formula & case & theory & remark & defect charge transition energy (+2/-2) above the valence band edge of orthorhombic Hf0.5Zr0.5O2 [eV] \\
\hline
O interstitial near the o-Hf0.5Zr0.5O2(100)/a-SiO2 interface & 1.0 Å deep in the amorphous SiO2 measured from interface #2, number of bonds: 1 to O for charge +2 e, 1 to Hf and 1 to Si for charge -2 e & r²SCAN & one site in one model; includes a wider rearrangement of the stack; the defect moves or rebonds away from this site; its depth differs with its charge; the same calculation in HSE06 missed its lab check & 1.53 \\